Calculated properties

Within DFT (r2SCAN), La4 Pd3 Pt1 Si4 [C2, no. 5] is found to have an average distance between Pd and its 3 nearest neighbours of 2.467 Å and an average distance between Pt and its 3 nearest neighbours of 2.429 Å.